Calculated properties

According to PBEsol, AuSbTe [C2/c] has a hole mass (harmonic mean over directions) of 0.178 m_e.

According to r2SCAN+rVV10, Co2Cs4F2S3Se [Cm] (remark: doubtful) has a hole mass (harmonic mean over directions) of 2.016 m_e.

At the BEEF-vdW level, MgC2 [C2/m] shows a hole mass (harmonic mean over directions) of 1.551 m_e.

At the r²SCAN level, Al2PAs [I-42d] shows a hole mass (harmonic mean over directions) of 0.318 m_e, a shear modulus (Hill average) of 48.64 GPa, a Young's modulus (Hill average) of 122.2 GPa, an elastic constant C11 of 127.7 GPa, an elastic constant C12 of 61.50 GPa and an elastic constant C13 of 61.69 GPa.

At the r²SCAN level, Bi2HfO2S4Sr [P1] shows a hole mass (harmonic mean over directions) of 0.993 m_e.

According to r²SCAN, Ag2SiS3 [Cmc21] has a hole mass (harmonic mean over directions) of 0.984 m_e.

At the TASK level, a free-standing 2D crystal of AuBrGaI3 [P1] (2-layer) (remark: doubtful) shows a hole mass (harmonic mean over directions) of 1.212 m_e.

At the PBEsol level, BrCl5K2Ti [I4mm] (remark: doubtful) shows a hole mass (harmonic mean over directions) of 1.109 m_e.